{"compound": "gaseous GeH3Me", "system": "name: methylgermane", "method": "ωB97M-V//ωB97X-D3(BJ)", "proportion of C 2p character in the vertically ionised molecular orbital [%]": 50, "proportion of Ge 4p character in the vertically ionised molecular orbital [%]": 26, "proportion of H 1s character in the vertically ionised molecular orbital [%]": 20, "RMS radius of the orbital vacated by vertical ionization [angstrom]": 1.6}
{"compound": "gaseous Rh(MeCp)(CO)2", "system": "name: dicarbonyl(methylcyclopentadienyl)rhodium", "method": "ωB97M-V//ωB97X-D3(BJ)", "proportion of C 2p character in the vertically ionised molecular orbital [%]": 59, "proportion of Rh 4d character in the vertically ionised molecular orbital [%]": 29, "proportion of O 2p character in the vertically ionised molecular orbital [%]": 9, "RMS radius of the orbital vacated by vertical ionization [angstrom]": 2.1}
{"compound": "gaseous Pt(MeCp)Me2", "system": "name: dimethyl(methylcyclopentadienyl)platinum", "method": "ωB97M-V//ωB97X-D3(BJ)", "proportion of C 2p character in the vertically ionised molecular orbital [%]": 54, "proportion of Pt 5d character in the vertically ionised molecular orbital [%]": 39, "proportion of H 1s character in the vertically ionised molecular orbital [%]": 5, "RMS radius of the orbital vacated by vertical ionization [angstrom]": 1.9}
{"compound": "gaseous AlMe2(CF3)", "system": "name: dimethyl(trifluoromethyl)aluminium", "method": "ωB97M-V//ωB97X-D3(BJ)", "proportion of C 2p character in the vertically ionised molecular orbital [%]": 61, "proportion of F 2p character in the vertically ionised molecular orbital [%]": 13, "proportion of Al 3p character in the vertically ionised molecular orbital [%]": 10, "proportion of C 2s character in the vertically ionised molecular orbital [%]": 7, "proportion of H 1s character in the vertically ionised molecular orbital [%]": 5, "RMS radius of the orbital vacated by vertical ionization [angstrom]": 2.0}
{"compound": "gaseous C6H6", "system": "name: benzene", "method": "ωB97M-V//ωB97X-D3(BJ)", "proportion of C 2p character in the vertically ionised molecular orbital [%]": 98, "RMS radius of the orbital vacated by vertical ionization [angstrom]": 1.8}
{"compound": "gaseous Ni(MeCp)(OH)", "system": "name: hydroxo(methylcyclopentadienyl)nickel", "method": "ωB97M-V//ωB97X-D3(BJ)", "remark": "spin-contaminated", "proportion of C 2p character in the vertically ionised molecular orbital [%]": 78, "proportion of Ni 3d character in the vertically ionised molecular orbital [%]": 12, "RMS radius of the orbital vacated by vertical ionization [angstrom]": 1.9}
{"compound": "gaseous ZnEt2(SMe2)", "system": "name: (dimethyl sulfide)diethylzinc", "method": "ωB97M-V//ωB97X-D3(BJ)", "proportion of C 2p character in the vertically ionised molecular orbital [%]": 79, "proportion of H 1s character in the vertically ionised molecular orbital [%]": 10, "proportion of C 2s character in the vertically ionised molecular orbital [%]": 6, "fraction of the orbital vacated by vertical ionization not spanned by the occupied free-atom shells [%]": 5, "RMS radius of the orbital vacated by vertical ionization [angstrom]": 2.3}
{"compound": "gaseous GaMe2(tBu)", "system": "name: (tert-butyl)dimethylgallium", "method": "ωB97M-V//ωB97X-D3(BJ)", "proportion of C 2p character in the vertically ionised molecular orbital [%]": 64, "proportion of H 1s character in the vertically ionised molecular orbital [%]": 17, "proportion of Ga 4p character in the vertically ionised molecular orbital [%]": 11, "RMS radius of the orbital vacated by vertical ionization [angstrom]": 2.0}
{"compound": "gaseous CuCp(NCMe)", "system": "name: (acetonitrile)(cyclopentadienyl)copper", "method": "ωB97M-V//ωB97X-D3(BJ)", "proportion of C 2p character in the vertically ionised molecular orbital [%]": 75, "proportion of Cu 3d character in the vertically ionised molecular orbital [%]": 23, "RMS radius of the orbital vacated by vertical ionization [angstrom]": 1.9}
{"compound": "gaseous CH2OMe", "system": "name: methoxymethyl radical", "method": "ωB97M-V//ωB97X-D3(BJ)", "proportion of C 2p character in the vertically ionised molecular orbital [%]": 71, "proportion of O 2p character in the vertically ionised molecular orbital [%]": 23, "RMS radius of the orbital vacated by vertical ionization [angstrom]": 1.3}
{"compound": "gaseous AlMe2(NCO)", "system": "name: (isocyanato)dimethylaluminium", "method": "ωB97M-V//ωB97X-D3(BJ)", "proportion of C 2p character in the vertically ionised molecular orbital [%]": 57, "proportion of N 2p character in the vertically ionised molecular orbital [%]": 20, "proportion of O 2p character in the vertically ionised molecular orbital [%]": 11, "proportion of Al 3p character in the vertically ionised molecular orbital [%]": 4, "RMS radius of the orbital vacated by vertical ionization [angstrom]": 2.3}
{"compound": "gaseous InMe2(vinyl)", "system": "name: dimethyl(vinyl)indium", "method": "ωB97M-V//ωB97X-D3(BJ)", "proportion of C 2p character in the vertically ionised molecular orbital [%]": 67, "proportion of H 1s character in the vertically ionised molecular orbital [%]": 13, "proportion of In 5p character in the vertically ionised molecular orbital [%]": 11, "proportion of C 2s character in the vertically ionised molecular orbital [%]": 6, "RMS radius of the orbital vacated by vertical ionization [angstrom]": 2.1}
{"compound": "gaseous Ga(allyl)Me2", "system": "name: (allyl)dimethylgallium", "method": "ωB97M-V//ωB97X-D3(BJ)", "proportion of C 2p character in the vertically ionised molecular orbital [%]": 84, "proportion of Ga 4p character in the vertically ionised molecular orbital [%]": 7, "RMS radius of the orbital vacated by vertical ionization [angstrom]": 1.9}
{"compound": "gaseous EtC≡CEt", "system": "name: 3-hexyne", "method": "ωB97M-V//ωB97X-D3(BJ)", "proportion of C 2p character in the vertically ionised molecular orbital [%]": 84, "proportion of H 1s character in the vertically ionised molecular orbital [%]": 14, "RMS radius of the orbital vacated by vertical ionization [angstrom]": 1.6}
{"compound": "gaseous SnMe4", "system": "name: tetramethyltin", "method": "ωB97M-V//ωB97X-D3(BJ)", "proportion of C 2p character in the vertically ionised molecular orbital [%]": 69, "proportion of Sn 5p character in the vertically ionised molecular orbital [%]": 18, "proportion of H 1s character in the vertically ionised molecular orbital [%]": 8, "RMS radius of the orbital vacated by vertical ionization [angstrom]": 1.9}
{"compound": "gaseous Cu(CO)2", "system": "name: dicarbonylcopper", "method": "ωB97M-V//ωB97X-D3(BJ)", "proportion of C 2p character in the vertically ionised molecular orbital [%]": 62, "proportion of O 2p character in the vertically ionised molecular orbital [%]": 24, "fraction of the orbital vacated by vertical ionization not spanned by the occupied free-atom shells [%]": 15, "RMS radius of the orbital vacated by vertical ionization [angstrom]": 2.2}
{"compound": "gaseous Si(CH2tBu)F3", "system": "name: trifluoro(neopentyl)silane", "method": "ωB97M-V//ωB97X-D3(BJ)", "proportion of C 2p character in the vertically ionised molecular orbital [%]": 72, "proportion of H 1s character in the vertically ionised molecular orbital [%]": 12, "proportion of F 2p character in the vertically ionised molecular orbital [%]": 7, "RMS radius of the orbital vacated by vertical ionization [angstrom]": 2.0}
{"compound": "gaseous BMe2F", "system": "name: fluorodimethylborane", "method": "ωB97M-V//ωB97X-D3(BJ)", "proportion of C 2p character in the vertically ionised molecular orbital [%]": 58, "proportion of F 2p character in the vertically ionised molecular orbital [%]": 17, "proportion of B 2p character in the vertically ionised molecular orbital [%]": 11, "proportion of H 1s character in the vertically ionised molecular orbital [%]": 8, "RMS radius of the orbital vacated by vertical ionization [angstrom]": 1.6}
{"compound": "gaseous GaMe", "system": "name: methylgallium", "method": "ωB97M-V//ωB97X-D3(BJ)", "proportion of C 2p character in the vertically ionised molecular orbital [%]": 34, "proportion of Ga 4s character in the vertically ionised molecular orbital [%]": 29, "proportion of Ga 4p character in the vertically ionised molecular orbital [%]": 25, "proportion of C 2s character in the vertically ionised molecular orbital [%]": 4, "fraction of the orbital vacated by vertical ionization not spanned by the occupied free-atom shells [%]": 5, "RMS radius of the orbital vacated by vertical ionization [angstrom]": 1.8}
{"compound": "gaseous GaMe3(OMe2)", "system": "name: (dimethyl ether)trimethylgallium", "method": "ωB97M-V//ωB97X-D3(BJ)", "proportion of C 2p character in the vertically ionised molecular orbital [%]": 74, "proportion of Ga 4p character in the vertically ionised molecular orbital [%]": 10, "proportion of H 1s character in the vertically ionised molecular orbital [%]": 7, "proportion of C 2s character in the vertically ionised molecular orbital [%]": 5, "RMS radius of the orbital vacated by vertical ionization [angstrom]": 1.9}
{"compound": "gaseous Ni(EtCp)2", "system": "name: bis(ethylcyclopentadienyl)nickel", "method": "ωB97M-V//ωB97X-D3(BJ)", "proportion of C 2p character in the vertically ionised molecular orbital [%]": 72, "proportion of Ni 3d character in the vertically ionised molecular orbital [%]": 26, "RMS radius of the orbital vacated by vertical ionization [angstrom]": 2.2}
{"compound": "gaseous CClI", "system": "name: chloroiodomethylene", "method": "ωB97M-V//ωB97X-D3(BJ)", "proportion of C 2p character in the vertically ionised molecular orbital [%]": 36, "proportion of I 5p character in the vertically ionised molecular orbital [%]": 29, "proportion of C 2s character in the vertically ionised molecular orbital [%]": 18, "proportion of Cl 3p character in the vertically ionised molecular orbital [%]": 15, "RMS radius of the orbital vacated by vertical ionization [angstrom]": 1.8}
{"compound": "gaseous ZnMe(hfac)", "system": "name: (hexafluoroacetylacetonato)(methyl)zinc", "method": "ωB97M-V//ωB97X-D3(BJ)", "proportion of C 2p character in the vertically ionised molecular orbital [%]": 56, "proportion of O 2p character in the vertically ionised molecular orbital [%]": 39, "fraction of the orbital vacated by vertical ionization not spanned by the occupied free-atom shells [%]": 4, "RMS radius of the orbital vacated by vertical ionization [angstrom]": 1.7}
{"compound": "gaseous NiCpH", "system": "name: (cyclopentadienyl)hydridonickel", "method": "ωB97M-V//ωB97X-D3(BJ)", "remark": "spin-contaminated", "proportion of C 2p character in the vertically ionised molecular orbital [%]": 63, "proportion of Ni 3d character in the vertically ionised molecular orbital [%]": 16, "proportion of Ni 4s character in the vertically ionised molecular orbital [%]": 11, "proportion of H 1s character in the vertically ionised molecular orbital [%]": 8, "RMS radius of the orbital vacated by vertical ionization [angstrom]": 1.9}
{"compound": "gaseous ZnMe(O2CH)", "system": "name: (formato)(methyl)zinc", "method": "ωB97M-V//ωB97X-D3(BJ)", "proportion of C 2p character in the vertically ionised molecular orbital [%]": 62, "proportion of O 2p character in the vertically ionised molecular orbital [%]": 16, "proportion of Zn 4s character in the vertically ionised molecular orbital [%]": 8, "proportion of H 1s character in the vertically ionised molecular orbital [%]": 6, "fraction of the orbital vacated by vertical ionization not spanned by the occupied free-atom shells [%]": 5, "RMS radius of the orbital vacated by vertical ionization [angstrom]": 1.9}
{"compound": "gaseous SnMe3Ph", "system": "name: trimethyl(phenyl)tin", "method": "ωB97M-V//ωB97X-D3(BJ)", "proportion of C 2p character in the vertically ionised molecular orbital [%]": 97, "RMS radius of the orbital vacated by vertical ionization [angstrom]": 2.2}
{"compound": "gaseous GaMe3(NH3)", "system": "name: amminetrimethylgallium", "method": "ωB97M-V//ωB97X-D3(BJ)", "proportion of C 2p character in the vertically ionised molecular orbital [%]": 75, "proportion of Ga 4p character in the vertically ionised molecular orbital [%]": 10, "proportion of H 1s character in the vertically ionised molecular orbital [%]": 7, "proportion of C 2s character in the vertically ionised molecular orbital [%]": 5, "RMS radius of the orbital vacated by vertical ionization [angstrom]": 1.9}
{"compound": "gaseous SiCpF3", "system": "name: (cyclopentadienyl)trifluorosilane", "method": "ωB97M-V//ωB97X-D3(BJ)", "proportion of C 2p character in the vertically ionised molecular orbital [%]": 98, "RMS radius of the orbital vacated by vertical ionization [angstrom]": 1.7}
{"compound": "gaseous SiMe3(nBu)", "system": "name: butyltrimethylsilane", "method": "ωB97M-V//ωB97X-D3(BJ)", "proportion of C 2p character in the vertically ionised molecular orbital [%]": 72, "proportion of Si 3p character in the vertically ionised molecular orbital [%]": 14, "proportion of H 1s character in the vertically ionised molecular orbital [%]": 10, "RMS radius of the orbital vacated by vertical ionization [angstrom]": 2.1}
{"compound": "gaseous AlMe3(C2H4)", "system": "name: (ethylene)trimethylaluminium", "method": "ωB97M-V//ωB97X-D3(BJ)", "proportion of C 2p character in the vertically ionised molecular orbital [%]": 78, "proportion of Al 3p character in the vertically ionised molecular orbital [%]": 9, "proportion of H 1s character in the vertically ionised molecular orbital [%]": 6, "proportion of C 2s character in the vertically ionised molecular orbital [%]": 5, "RMS radius of the orbital vacated by vertical ionization [angstrom]": 2.0}
{"compound": "gaseous GaMe3(PMe3)", "system": "name: trimethyl(trimethylphosphine)gallium", "method": "ωB97M-V//ωB97X-D3(BJ)", "proportion of C 2p character in the vertically ionised molecular orbital [%]": 75, "proportion of Ga 4p character in the vertically ionised molecular orbital [%]": 11, "proportion of H 1s character in the vertically ionised molecular orbital [%]": 7, "proportion of C 2s character in the vertically ionised molecular orbital [%]": 5, "RMS radius of the orbital vacated by vertical ionization [angstrom]": 1.9}
{"compound": "gaseous Rh(MeCp)", "system": "name: (methylcyclopentadienyl)rhodium", "method": "ωB97M-V//ωB97X-D3(BJ)", "proportion of C 2p character in the vertically ionised molecular orbital [%]": 51, "proportion of Rh 4d character in the vertically ionised molecular orbital [%]": 44, "RMS radius of the orbital vacated by vertical ionization [angstrom]": 1.8}